PET-OMat-S (machine-learned potential) run on ZnGeN2 (R3m) finished: G_Hill = 78.09 GPa, Young's modulus (Voigt–Reuss–Hill average) = 198.0 GPa, elastic modulus C11 = 265.7 GPa, elastic modulus C12 = 95.64 GPa, elastic modulus C13 = 66.73 GPa, elastic modulus C33 = 288.0 GPa
GFN1-xTB (tight binding) run on AlGaAs2 (P3m1) finished: G_Hill = 29.53 GPa, Young's modulus (Voigt–Reuss–Hill average) = 76.31 GPa, elastic modulus C11 = 104.5 GPa, elastic modulus C12 = 46.10 GPa, elastic modulus C13 = 31.54 GPa, elastic modulus C33 = 122.8 GPa
SevenNet-l3i5 (machine-learned potential) run on Ti3SiC4 (P-43m) finished: G_Hill = 32.77 GPa, Young's modulus (Voigt–Reuss–Hill average) = 92.17 GPa, elastic modulus C11 = 195.9 GPa, elastic modulus C12 = 148.1 GPa, elastic modulus C44 = 40.47 GPa, VRH Poisson's ratio = 0.406
MACE-MPA-0 (machine-learned potential) run on Ru4SnSi3 (R3) finished: G_Hill = 92.13 GPa, Young's modulus (Voigt–Reuss–Hill average) = 232.7 GPa, elastic modulus C11 = 321.5 GPa, elastic modulus C12 = 118.3 GPa, elastic modulus C13 = 84.88 GPa, elastic modulus C33 = 264.9 GPa
PBE run on SnSi2CGe2 (P3m1) finished: G_Hill = 26.49 GPa, Young's modulus (Voigt–Reuss–Hill average) = 70.06 GPa, elastic modulus C11 = 80.20 GPa, elastic modulus C12 = 43.40 GPa, elastic modulus C13 = 55.65 GPa, elastic modulus C33 = 160.4 GPa
SevenNet-l3i5 (machine-learned potential) run on NaScPd6O8 (Pm-3) finished: G_Hill = 31.63 GPa, Young's modulus (Voigt–Reuss–Hill average) = 88.56 GPa, elastic modulus C11 = 218.0 GPa, elastic modulus C12 = 112.0 GPa, elastic modulus C44 = 22.09 GPa, VRH Poisson's ratio = 0.400
LDA run on ZnTe (R3m) finished: G_Hill = 26.91 GPa, Young's modulus (Voigt–Reuss–Hill average) = 69.65 GPa, relative energy vs. the wurtzite polymorph = -5.13 meV per atom, VRH Poisson's ratio = 0.294, polycrystalline P-wave velocity = 3.921 km s⁻¹, transverse wave speed cT in a polycrystalline solid = 2.117 km s⁻¹; vs expt.: ZnTe (F-43m): shear modulus = 23.5 GPa, Young's modulus = 61.1 GPa, Poisson's ratio = 0.3, longitudinal speed of sound = 3.8 km/s (298 K)
MACE-MPA-0+D3(BJ) (machine-learned potential) run on Au2Li7N3 (R-3m) finished: G_Hill = 45.91 GPa, Young's modulus (Voigt–Reuss–Hill average) = 116.4 GPa, elastic modulus C11 = 141.7 GPa, elastic modulus C12 = 37.88 GPa, elastic modulus C13 = 36.23 GPa, elastic modulus C33 = 277.8 GPa
SevenNet-0 (machine-learned potential) run on rock-salt ScBi (Fm-3m) finished: G_Hill = 16.18 GPa, Young's modulus (Voigt–Reuss–Hill average) = 44.03 GPa, elastic modulus C11 = 117.6 GPa, elastic modulus C12 = 20.45 GPa, elastic modulus C44 = 6.04 GPa, VRH Poisson's ratio = 0.361
GFN1-xTB (tight binding) run on SnSi2Ge3 (Cc) finished: G_Hill = 34.02 GPa, Young's modulus (Voigt–Reuss–Hill average) = 88.70 GPa, VRH Poisson's ratio = 0.304, HV (empirical estimate) = 5.137 GPa, polycrystalline P-wave velocity = 5.204 km s⁻¹, transverse wave speed cT in a polycrystalline solid = 2.764 km s⁻¹
PET-OMat-S (machine-learned potential) run on AlB2-type VB2 finished: G_Hill = 232.6 GPa, Young's modulus (Voigt–Reuss–Hill average) = 544.4 GPa, elastic modulus C11 = 659.2 GPa, elastic modulus C12 = 117.4 GPa, elastic modulus C13 = 117.2 GPa, elastic modulus C33 = 478.9 GPa; vs expt.: Young's modulus = 510 GPa
GFN1-xTB (tight binding) run on GeSi3 (P-4m2) finished: G_Hill = 42.53 GPa, Young's modulus (Voigt–Reuss–Hill average) = 108.6 GPa, elastic modulus C11 = 143.8 GPa, elastic modulus C12 = 38.56 GPa, elastic modulus C13 = 60.26 GPa, elastic modulus C33 = 123.0 GPa